Computed values

PBE gives LaScO3 (P3m1) (on the lattice of GdScO3) an average electron effective mass of 1.08 mₑ. PBE gives Ag3LiCl4 (C2/m, monoclinic) ((001)-plane biaxial strain: +3%, cell clamped out of plane) an average electron effective mass of 0.32 mₑ.